Simulation summary

According to r2SCAN, from the Fermi surface, L21 Co2TaGa has a mean intraband plasma frequency of 3.27 eV.

According to r2SCAN, from the Fermi surface, Fe5Al8 (space group I-43m) has a mean intraband plasma frequency of 1.05 eV.

At the r2SCAN, from the Fermi surface level, ε-Ti2N (space group P42/mnm) shows a mean intraband plasma frequency of 3.94 eV.

According to r2SCAN, from the Fermi surface, BaIr2Al9 (space group P6/mmm) has a mean intraband plasma frequency of 3.28 eV.

According to r2SCAN, from the Fermi surface, Co2RuAl3 (space group P-3m1) has a mean intraband plasma frequency of 5.08 eV.

At the r2SCAN, from the Fermi surface level, Nb2FeAl3 (space group R-3m) shows a mean intraband plasma frequency of 3.49 eV.

At the r2SCAN, from the Fermi surface level, LuCo2Si2 (space group I4/mmm) shows a mean intraband plasma frequency of 4.18 eV.

At the r2SCAN, from the Fermi surface level, LuNi (space group Pm-3m) shows a mean intraband plasma frequency of 6.64 eV.

According to PBEsol, from the Fermi surface, Ni7Si (space group Fm-3m) has a mean intraband plasma frequency of 3.69 eV.

At the r2SCAN, from the Fermi surface level, LaAl2 (space group P6/mmm) shows a mean intraband plasma frequency of 3.76 eV.

According to r2SCAN, from the Fermi surface, fluorite-type PtAl2 (space group Fm-3m) has a mean intraband plasma frequency of 8.19 eV.

At the r2SCAN, from the Fermi surface level, CsCl-type ZrCo shows a mean intraband plasma frequency of 5.11 eV.

At the r2SCAN, from the Fermi surface level, Co3BeAl2 (space group P-3m1) shows a mean intraband plasma frequency of 5.05 eV.

At the r2SCAN, from the Fermi surface level, L12 HfAl3 (space group Pm-3m) shows a mean intraband plasma frequency of 7.38 eV.

According to r2SCAN, from the Fermi surface, WMnIr2 (space group P4/mmm) has a mean intraband plasma frequency of 5.39 eV.

At the r2SCAN, from the Fermi surface level, WIr2 (space group Pbcm) shows a mean intraband plasma frequency of 3.13 eV.

At the r2SCAN, from the Fermi surface level, Mo3Si4 (space group I4/mmm) shows a mean intraband plasma frequency of 2.34 eV.

According to r2SCAN, from the Fermi surface, LaNi2Ir3 (space group Cm) has a mean intraband plasma frequency of 2.97 eV.

At the r2SCAN+rVV10, from the Fermi surface level, Cs2AuH2 (space group I4/mmm) shows a mean intraband plasma frequency of 1.84 eV.

According to PBEsol, from the Fermi surface, MoBe2 (space group Fd-3m) has a mean intraband plasma frequency of 3.32 eV.

At the r2SCAN, from the Fermi surface level, MnFe3Co4 (space group Im-3m) shows a mean intraband plasma frequency of 5.55 eV.

According to r2SCAN, from the Fermi surface, Ni5Ge (space group Cmme) has a mean intraband plasma frequency of 2.55 eV.

According to r2SCAN, from the Fermi surface, Ni8Si (space group I4/mmm) has a mean intraband plasma frequency of 5.43 eV.

In experiments on RhSi (phase not stated), the plasma energy is 1.39 eV (unscreened, free-carrier (Drude) response, optical conductivity). According to r2SCAN, from the Fermi surface, MnP-type RhSi has a mean intraband plasma frequency of 2.50 eV.

At the r2SCAN, from the Fermi surface level, beta1-Cu3Al (space group Fm-3m) shows a mean intraband plasma frequency of 9.25 eV.

At the r2SCAN, from the Fermi surface level, YPtAl (space group Pnma) shows a mean intraband plasma frequency of 3.56 eV.

According to r2SCAN, from the Fermi surface, MnAl2 (space group C2/c) has a mean intraband plasma frequency of 2.97 eV.

At the r2SCAN, from the Fermi surface level, VRu2Os3 (space group P-62m) shows a mean intraband plasma frequency of 5.37 eV.

According to r2SCAN, from the Fermi surface, D022 TaAl3 has a mean intraband plasma frequency of 1.90 eV.

According to r2SCAN, from the Fermi surface, WN (space group Pm-3m) has a mean intraband plasma frequency of 5.46 eV.

At the r2SCAN, from the Fermi surface level, RuSi2 (space group C2/m) shows a mean intraband plasma frequency of 1.42 eV.

At the r2SCAN, from the Fermi surface level, Zr2O3 (space group P-4m2) shows a mean intraband plasma frequency of 2.06 eV.